Calculated properties

* BaZr(BO3)2 [R-3], substitutional F on the O site (F_O), in the growth limit that most favours this defect: r2SCAN with HSE06 band edges E_f(q = +1, E_F = E_VBM) -2.61 eV, E_f(q = 0, E_F = E_VBM) 2.60 eV, E_f(q = -1, E_F = E_VBM) 6.89 eV